First-principles data

Crystal  Space group  System  Method  Result  observed
orthorhombic VO  Pmmn, #59  start: r²SCAN  spin-polarised G₀W₀@r2SCAN (with PBEsol+U's spin-orbit coupling added)  spin–orbit-corrected G₀W₀(r²SCAN) bandgap 2.34 eV; CBM spin splitting (G0W0+SOC, r²SCAN starting point) 0.00 eV; spin-orbit-corrected offset of the lowest empty d level above EC in single-shot GW starting from r2SCAN 0.12 eV  -
orthorhombic Ca₃Sn₂O₇  Cmc2₁, #36  (1 0 0) facet  r2SCAN+rVV10  ionization potential 4.93 eV  -
Hf3C2O  C2/m  (310) surface  PBEsol  E_surf 1.86 J m⁻²  -
monoclinic Ti₅N₂  C2/c, #15  -  r²SCAN  r2SCAN resistivity of a square wire of width 8 nm at 300 K, including any spin-orbit correction 96.0 μΩ·cm; Drude relaxation time at 300 K (r2SCAN, with any spin-orbit correction) 13.1 fs; ρph(77 K) from Ziman's formula (r2SCAN, with any SOC correction) 7.20 μΩ·cm; Drude plasma frequency from r2SCAN, SOC-corrected where applicable 2.08 eV; phonon-limited TCR at 300 K (r2SCAN, including any SOC correction) 0.419 % per K; electrical resistivity anisotropy ratio (max/min) 1.59  -
Mg14CdZnO16  P4/mmm  (110) surface  r²SCAN  E_surf 2.02 J m⁻²  -
NaCl-type BaPo  -  -  r2SCAN+rVV10  density 6.30 g/cm3; energy relative to the most stable decomposition products -278 meV/atom; E_coh 4.20 eV atom⁻¹  density 6.3 g/cm³ (halite type)
hexagonal YMgCd  P6̄2m, #189  (112̄0) facet  r²SCAN  E_surf 1.07 J m⁻²  -
Hf6ON2  P-31m  (0001) surface  r²SCAN  E_surf 2.08 J m⁻²  -